First-principles data

Compound, Space group, Case, Theory, Remark, ΔEf [eV/atom]
HfSi₂C₃, #156, -, PET-MAD-S 1.6 (machine-learned potential), -, -0.2
B₄N₃As, #44, -, PET-OMAD-S (machine-learned potential), doubtful: it includes the strain energy of another functional's geometry, -0.3
Li₄Au₂GaPb, #160, -, GGA-PBEsol, -, -0.4
SnGeSi₁₂, #160, -, r²SCAN, doubtful: it includes the strain energy of another functional's geometry, 0.1
BaSr₂Mn₂O₇, #139, -, PBE+U, -, -2.6
HgPBr, #8, -, PBE+D3, doubtful: it includes the strain energy of another functional's geometry, -0.1
ZrVTe₈, #89, -, GGA-PBEsol, -, -0.4
CaIn2Al2, Imm2, -, PBE+D3, -, -0.2
NaSbTe₂, #166, -, BLYP, -, -0.5
Hg₅ZnP₂BiAs, #38, -, GGA-PBE, -, 0.2
Li₂NF, #187, -, GGA-PBE, doubtful: it includes the strain energy of another functional's geometry, -1.6
ordered W₀.₂₅Mo₀.₇₅S₂, #44, -, optB86b-vdW, doubtful: it includes the strain energy of another functional's geometry, -1.0
ordered ZnS₀.₁Se₀.₈Te₀.₁, #8, -, PBE+D3(BJ), doubtful: it includes the strain energy of another functional's geometry, -0.6
Sn₂Si₄C₃Ge₃, #156, -, LAK, doubtful: it includes the strain energy of another functional's geometry, 0.5
HfFe2, Fd-3m, spins ferromagnetic, r²SCAN, doubtful: it includes the strain energy of another functional's geometry, -0.2
Ru₃Si, #225, -, GGA-PBE, -, 0.0
LaY₂ScO₆, #156, -, GGA-PBE, -, -3.4
La2PtO4, I4/mmm, -, GGA-PBEsol, -, -2.6
Ni₂AgGe, #225, -, MACE-MPA-0 (machine-learned potential), -, 0.0
ordered AgGa₀.₅Al₀.₅S₂, #39, -, SevenNet-l3i5+D3(BJ) (machine-learned potential), -, -0.6
TiNbN₂, #187, -, optB88-vdW, -, -1.4
Al₃P₂As, #156, -, WC, -, -0.5
AgInI4, P-3m1, -, DFT-LDA, -, -0.7
Pb₄SnSeTe₄, #160, -, GGA-PBE, -, -0.4
ZrSnS₄, -, atomically thin sheet, AM05, -, -0.9
NbAl₅, #182, -, r²SCAN, -, -0.2
Ru3Ge, Pm-3m, -, GGA-PBEsol, -, 0.2
Mg3ZnO4, Pm-3m, -, GGA-PBE, -, -2.3
Sb2SeTe2, -, sheet, MS2, -, -0.1
AgCuCl₂, #160, -, AM05, -, -0.3
GaB₃SbP₃, #160, -, PBE+D3, doubtful: it includes the strain energy of another functional's geometry, 0.0
Sc4YBN6, P3m1, -, GGA-PBEsol, -, -1.4